First-principles data

Formula & Symmetry & System & Theory & Remark & Result \\
\hline
cubic rhodium & Fm-3m, No. 225 & decohesion at a (111) layer of cobalt atoms substituting for rhodium, Γ_Co = 4.0 nm⁻² (1 per 4 primitive 2D cells), cell charge q = 0, cleaved between atomic planes spaced by 2.19 Å & r2SCAN & r2SCAN probably overstates the clean faces' magnetism & largest atomic magnetic moment (at a rigid opening of 0.25 Å) 2.37 μB; largest atomic magnetic moment (at a rigid opening of 0.45 Å) 2.36 μB; largest atomic magnetic moment (at a rigid opening of 0.65 Å) 2.36 μB; largest atomic magnetic moment (at a rigid opening of 0.9 Å) 2.37 μB; largest atomic magnetic moment (at a rigid opening of 1.4 Å) 2.32 μB; largest atomic magnetic moment (at a rigid opening of 2.2 Å) 2.31 μB \\
reaction Si3H8* → SiH3SiHSiH3* + H* on Si-terminated CoSi2(111) precovered with 2.7 Me-amd per nm² & - & 1.49 nm² cell, Me-amd: N,N'-dimethylacetamidinate & RPBE//rev-vdW-DF2 & the layer has a lower arrangement that the search missed; the surface itself rearranges; the layer rearranges into a higher form than its reference, and a lower one may exist & energy of the transition state relative to the gas-phase reactant 1.60 eV \\
a-HfO2 (6.7 F/nm²) & - & band of the antisymmetric Hf-O stretch of O bonded to three Hf (mixed with the Hf-F stretch of F bonded to Hf; one mode per cell), cell area 1.2 nm² & r²SCAN+rVV10 & such values missed their lab check in r2SCAN+rVV10; one small patch, and a learned potential made the glass & harmonic wavenumber 693 cm-1 \\
gallium arsenide & - & As-site vacancy next to Zn replacing Ga (V_{As}–Zn_{Ga}), charge +1, spin 1/2, about Cs symmetry, nucleus: Ga with 4 As at 2.45 to 2.47 Å, 4.04 Å from the atom with the most spin & PBEsol on HSE06 geometries & this charge is never the stable one; the isotropic part lacks core polarization & isotropic ⁶⁹Ga hyperfine coupling a 53.4 MHz; axial ⁶⁹Ga hyperfine coupling b (A∥ = a + 2b) 3.86 MHz \\
amorphous Ga-Zn oxide (Ga:Zn = 1:2) & - & O atom (neighbours Zn at 1.89 Å (which has 4 O), Zn at 2.02 Å (4 O), Zn at 2.07 Å (4 O), Zn at 2.16 Å (4 O)), defect-free, quenched sample 7, rearranged to a lower form, 1 eV broadening, energy scale calibrated to ZnO's measured peak & LAK with a full core hole on r²SCAN geometries & such values missed their lab check; a learned potential made the glass & onset of the O K-edge absorption (where the cross-section reaches 0.25 Mb) 531.43 eV; centroid of the O K-edge absorption (over 528 to 548 eV) 538.35 eV; peak energy of the O K-edge absorption (1st of 4 peaks) 533.7 eV; peak energy of the O K-edge absorption (2nd of 4 peaks) 536.5 eV; peak energy of the O K-edge absorption (3rd of 4 peaks) 541.6 eV; peak energy of the O K-edge absorption (4th of 4 peaks) 545.3 eV \\
reaction Ru(PhEt)(chd)* → Ru(cyclo[C(CH2CH2)CHCHCHCHCH])(chd)* + H* on Ru(10-15) precovered with 1.2 PhEt per nm² & - & 1.69 nm² cell, PhEt: ethylbenzene, chd: 1,3-cyclohexadiene & optB88-vdW//rev-vdW-DF2 & the same calculation in rev-vdW-DF2 missed its lab check on clean surfaces' barriers & energy of the transition state relative to the gas-phase reactant -4.07 eV; energy of the transition state less that on the clean surface, both relative to the gas 0.71 eV \\
Co & P63/mmc & step along [1-210] (that of faces tilted towards (10-10)) on the (10-11) surface, unreconstructed, terrace ending in a close pair of planes, one layer high, from the vicinal (30-32) surface with terraces 12.5 Å wide, second lowest-energy edge termination in PBEsol, whose least coordinated atom is Co with 6 neighbours, for the Co atom with 10 neighbours within 2.92 Å & PBEsol & - & outward displacement from the bulk site (normal to the vicinal surface) 0.10 Å; mean change in its bond lengths from the bulk 0.2 %; centre of its occupied d states (relative to the Fermi level) -2.13 eV; atomic magnetic moment 1.70 μB \\
H atom transfer from adsorbed CF2CCHC(CF2)OH to the Al-terminated θ-CuAl2(001) surface, leaving CF2CCHC(CF2)O* & - & - & harmonic transition-state theory on rev-vdW-DF2 & this method missed its lab check on barriers; the surface itself rearranges & log10 of the forward rate constant in s⁻¹ (200 °C) 6.6; log10 of the forward rate constant in s⁻¹ (300 °C) 7.8; log10 of the forward rate constant in s⁻¹ (400 °C) 8.6; log10 of the backward rate constant in s⁻¹ (300 °C, per site at unit coverages) -0.4 \\
a-SiO2-coated a-InGaZnO4 & - & O atom (bonded to 1 H at 0.97 Å and 2 In at 2.09 to 2.13 Å; bonded to the added H; 0.9 Å into the amorphous InGaZnO4 from the interface) at a Ga vacancy with added 2 H (charge +1; 2.1 Å into the amorphous InGaZnO4 from the interface) in a stack & HSE06 ΔSCF & atoms' shifts narrowly missed their lab check; one small model of the interface; includes a wider rearrangement of the stack; an unsure alignment; atoms move off their sites & core-level O 1s binding-energy shift (relative to the mean line inside the amorphous InGaZnO4 without the defect) 1.45 eV \\
SiF3-OH + H2O (H3PO4-assisted) in water, Si-O bond cleavage & - & 3 additional explicit water molecules, 1 M etchant, associative mechanism & r²SCAN-D4/SMD//B3LYP-D4 & this method missed its lab check & Gibbs energy of the fourth transition state relative to the separated reactants (Si-O breaks, 25 °C) 24.3 kJ/mol; Gibbs energy of the product complex relative to the separated reactants (25 °C) 0.9 kJ/mol \\
reaction Al(acac)I2* → Al(acac)I* + I* on Al-terminated NiAl(100) & - & acac: acetylacetonate & rev-vdW-DF2 & this method puts whole depositions too far uphill & reaction energy (each species adsorbed separately) -0.44 eV \\
gas-phase dissociative electron attachment e⁻ + Mg(OH)(dmap) → Mg(OH) + dmap⁻ & - & dmap: 1-dimethylamino-2-propoxo & ωB97M-V//ωB97X-D3(BJ) & not checked against measurements & thermochemical threshold energy at 0 K 3.11 eV \\
amorphous In-Ga-Zn oxide (In:Ga:Zn = 2:1:3) & - & Ga atom (bonded to 4 O at 1.81 to 1.88 Å), defect-free, quenched sample 7 & HSE06 on r²SCAN geometries & such values missed their lab check; a learned potential made the glass & quadrupole coupling C_Q of ⁷¹Ga -16.3 MHz \\
h-boron nitride & - & Mg replacing B (Mg_{B}), spin magnetic moments of 1 and 0 μB in charge states 0 and -1, respectively & HISS + one-dimensional multiphonon theory with HSE06 coupling & it has rearranged away from the named sites; from an extrapolated curve; other routes probably dominate; such values missed their lab check badly, and real capture can be far faster & direct multiphonon capture cross-section at 300 K (hole capture at charge -1) 8.8e-18 cm² \\
cubic platinum dialuminide & Fm-3m, No. 225 & CaF2 prototype, tensile axis ∥ [111], constant hydrostatic P = 8 GPa, other σ_ij relaxed, σ = ε = 0 under pressure alone & RPBE & past the first instability in r2SCAN & true tensile stress (at 25% tensile strain) 18.4 GPa; true tensile stress (at 27.5% tensile strain) 19.6 GPa; true tensile stress (at 30% tensile strain) 20.4 GPa; true tensile stress (at 32.5% tensile strain) 21.1 GPa; true tensile stress (at 33.8% tensile strain) 21.0 GPa; true tensile stress (at 35% tensile strain) 19.9 GPa \\
one Si atom replacing C in the vicinity of the SiO2/4H-SiC(11-20) interface & - & at a depth of 2.0 Å in the 4H-SiC from interface 1, site bound to 4 Si & HSE06 & one site in one model; includes a wider rearrangement of the stack; this method missed its lab check; includes rebonding & vertical level above valence band of 4H-SiC (charge +1 to 0) 1.92 eV; relaxation energy after the vertical transition (charge +1 to 0) 1.19 eV; vertical level above valence band of 4H-SiC (charge 0 to +1) -0.07 eV; relaxation energy after the vertical transition (charge 0 to +1) 0.80 eV; mass-weighted displacement ΔQ between the charge states (+1/0) 9.8 amu^½ Å \\
ordered Hf0.5Zr0.5O2 & Pc, No. 7 & O-site vacancy next to La replacing Hf (V_{O}–La_{Hf}), polar orthorhombic phase, Hf and Zr in alternate (001) planes, charge -3, on the O site with 2 Hf at 2.04 to 2.13 Å and 1 Zr at 2.17 Å, atom: Zr with 6 O at 2.07 to 2.58 Å, 2.0 Å from the defect & r²SCAN ΔSCF & such values missed their lab check, which had only other elements; less sure, as charge may have moved towards the hole & core-level Zr 3d binding-energy shift (relative to the perfect crystal) -2.45 eV; final-state (screening) part of the Zr 3d shift (relative to the perfect crystal) -1.21 eV \\
V_O–N complex near the a-Al2O3/1L-MoS2 interface & - & d_int = 1.5 Å (in a-Al2O3, from interface #1) & HSE06+D3(BJ) & one site in one model; includes a wider rearrangement of the stack; a lower structure may be missing; its depth differs with its charge; not checked against measurements & passivation reaction energy (negative if exothermic) exchanging atoms with N2 molecules (Fermi level at mid-gap of monolayer MoS2) 2.41 eV; passivation reaction energy (negative if exothermic) from NH3, releasing 3/2 H2 (Fermi level at mid-gap of monolayer MoS2) 3.53 eV \\
second transition state in the aqueous cleavage of the Si-C bond of SiF3-CH2CH2SiH3 (a cluster model of SiC or SiCO) by HF2⁻ & - & 3 further explicit waters, etchant at 1 mol/L, associative path; at this point: Si-F forms and H transfer & B3LYP-D4/C-PCM & - & Si-C distance (bond to the leaving group) 1.890 Å; magnitude of the imaginary frequency 211 cm-1; Si-F distance (forming bond) 2.226 Å; angle between the forming bond and the bond to the leaving group 178 degrees \\
aqueous conversion of [In(C10H13N2O8)(H2O)] (capped trigonal prismatic, singlet, ligand bound by 2 amine N and 4 carboxyl O, protonated at carboxyl O) to [In(C10H13N2O8)(H2O)2] (capped octahedral, singlet, ligand bound by 2 amine N and 3 carboxyl O, protonated at carboxyl O) & - & balanced by liquid water; ligand, in any protonation state: ethylenediaminetetraacetate & r²SCAN-D4/SMD//B3LYP-D4 with no outer waters & not checked against measurements & standard Gibbs energy change at 25 °C 14.7 kJ/mol \\
trigonal tantalum hemicarbide & P-3m1, No. 164 & interstitial Nb diffusion & r2SCAN & - & Bader charge of Nb (at the transition state) 0.01 e; magnetic moment of Nb (at the transition state) 0 μB; relaxation volume (at the transition state) 26.1 Å³; shortest Nb-C distance (at the transition state) 2.08 Å; shortest Nb-Ta distance (at the transition state) 2.26 Å \\
wurtzite AlN & P63mc & vacancy of Al next to a vacancy of N, net spin 1 μB at charge -1 and 0 μB at charge -2 & r²SCAN + one-dimensional multiphonon theory with HSE06 coupling & the carrier changes its orbital on the way; such values missed their lab check badly, and real capture can be far faster & direct multiphonon capture cross-section at 300 K (electron capture at charge -1) 1.8e-22 cm² \\
SiH4 adsorbed on Si-terminated C54-TiSi2(111) precovered with 6.6 I per nm² & - & 1.36 nm² cell & r²SCAN+rVV10//rev-vdW-DF2 & the same calculation in rev-vdW-DF2 missed its lab check on clean surfaces; the surface itself rearranges; an adsorbed state may be short-lived & adsorption energy (negative if bound) -0.20 eV \\
amorphous Ga-Zn oxide (Ga:Zn = 5:1) & - & Zn atom (bonded to 4 O; 3.74 Å from the defect) at an O vacancy holding one H (charge -1; as H on metal; the missing O was bonded to 3 Ga; nearest metals Ga at 1.6 Å, Ga at 1.7 Å, Ga at 2.1 Å, Ga at 3.2 Å and Ga at 3.6 Å) & r2SCAN & such values missed their lab check; a learned potential made the glass; metals trap two of the electrons; the sign means little, as η is near 1 & quadrupole coupling C_Q of ⁶⁷Zn 17.6 MHz; field-gradient asymmetry η 0.99 \\
amorphous Ga-Zn oxide (Ga:Zn = 2:1) & - & O atom (of a hydroxyl; neighbours Ga at 1.84 Å (which has 4 O), Zn at 1.89 Å (4 O); H at 0.987 Å; 0.99 Å from the defect) at interstitial H (charge +1; as a hydroxyl; nearest metals Zn at 2.4 Å, Ga at 2.5 Å, Ga at 2.8 Å, Ga at 2.8 Å and Ga at 2.9 Å) & r²SCAN ΔSCF & a learned potential made the glass; includes a lasting rearrangement of the glass; without the cell's charged background, about 0.2 eV higher per unit of positive charge & core-level O 1s binding-energy shift (relative to its element's mean in the defect-free film) 1.43 eV \\
interstitial O close to the interface of Al2O3 on the Ga-terminated (001) surface of GaAs & - & 1.0 Å into the amorphous Al2O3 from interface 2, the lower cation-terminated (001) face of GaAs against Al2O3, bonded to 1 Al + 2 Ga at charge +2, bonded to 1 Al + 2 Ga at charge -2 & HSE06 & one site in one model; includes a wider rearrangement of the stack; the defect moves or rebonds away from this site; not converged with the cell's size; its depth differs with its charge; this method missed its lab check & transition level above valence band of GaAs (+2/0) 0.09 eV; transition level below conduction band of GaAs (+2/0) 1.16 eV; transition level above valence band of amorphous Al2O3 (+2/0) 2.85 eV; transition level below conduction band of amorphous Al2O3 (+2/0) 2.59 eV \\
low quartz (silica) & - & O-site vacancy next to F replacing O (V_{O}–F_{O}), net magnetization 0 μB (q = +3), 1 μB (q = +2), metastable geometry for q = +2 & r2SCAN & one charge is never the lowest (negative U); the pair isn't bound at some charges; an unsure charge correction; such energies were too low in their lab check & vertical photoionization energy (electron release from charge +2) 6.50 eV; vertical emission energy if radiative (hole capture at charge +2) 0.10 eV \\
amorphous In-Ga-Zn oxide (In:Ga:Zn = 2:3:1) & - & O atom (neighbours Ga at 1.83 Å (which has 4 O), Ga at 1.91 Å (5 O), Zn at 1.91 Å (4 O); 1.79 Å from the defect) at an O vacancy (charge +2; the missing O was bonded to 1 In, 1 Ga and 1 Zn; nearest metals Zn at 1.7 Å, Ga at 1.9 Å, In at 2.3 Å, Ga at 3.5 Å and Ga at 3.8 Å) & r²SCAN with half a core hole & such values missed their lab check; a learned potential made the glass & shift of the onset of the O K-edge absorption (relative to the same atom without the defect) 0.71 eV; shift of the centroid of the O K-edge absorption (relative to the same atom without the defect) 0.29 eV \\
a-Al2O3-coated a-InGaZnO4 & - & In atom (bonded to 5 O at 2.04 to 2.32 Å; 3.2 Å from the defect's centre; 0.9 Å into the amorphous InGaZnO4 from the interface) at an O vacancy with added N (charge +4; spin moment 1 μB; 3.4 Å into the amorphous InGaZnO4 from the interface) in a stack & r²SCAN ΔSCF on HSE06 geometries & atoms' shifts narrowly missed their lab check; one small model of the interface; the mean of any spin-split line; includes a wider rearrangement of the stack; an unsure alignment; atoms move off their sites; the defect has rebonded away from its first site & core-level In 3d binding-energy shift (relative to the mean line inside the amorphous InGaZnO4 without the defect) 1.23 eV \\
hexagonal chromium disilicide & P6_222, No. 180 & C40 structure, (11-21)[1-100] shear, all other stress components relaxed & r2SCAN & - & distance between the Cr-Si neighbours that the load stretches most (at 17.5% shear strain) 2.883 Å; distance between the Cr-Si neighbours that the load stretches most (at 21% shear strain) 2.992 Å; distance between the Cr-Si neighbours that the load stretches most (at 24.5% shear strain) 3.119 Å; distance between the Cr-Si neighbours that the load stretches most (at 28% shear strain) 3.285 Å \\
the transition state of the gas-phase reaction Hf(CH3O)(MeCp)2(CH3) + cyclo[OSiH2OSiH2] → Hf(OSiH2OSiH2(cyclo[C(CH3)CHCHCHCH]))(CH3O)(MeCp)(CH3) & - & singlet path; second reactant: a molecular model of a siloxane ring of two Si; surface modeled: silica & ωB97X-D3(BJ) & - & magnitude of the imaginary frequency 93 cm-1; total Hirshfeld charge on the first reactant's atoms 0.21 e \\
MIM capacitor with TiN(001) electrodes, amorphous HfO2 and amorphous SiO2 dielectrics and 1.7 added O per nm² & - & O atom (bonded to 3 Hf at 2.07 to 2.45 Å and 1 Ti at 2.10 Å; 3.3 Å from the defect's centre; 2.0 Å into the amorphous HfO2 from the electrode's outer plane) at interstitial H (4.0 Å into the amorphous HfO2 from the electrode's outer plane) in a stack & PBEsol ΔSCF on r²SCAN geometries & atoms' shifts narrowly missed their lab check; one small model of the interface; the stack has a lower, rebuilt form; includes a wider rearrangement of the stack; the shift's zero is unsure by a few tenths of an eV & core-level O 1s binding-energy shift (relative to the mean line 3 to 5.5 Å from the metal in the amorphous HfO2 without the defect) -0.27 eV; initial-state part of the O 1s shift (relative to the mean line 3 to 5.5 Å from the metal in the amorphous HfO2 without the defect) 0.01 eV; final-state (screening) part of the O 1s shift (relative to the mean line 3 to 5.5 Å from the metal in the amorphous HfO2 without the defect) -0.28 eV \\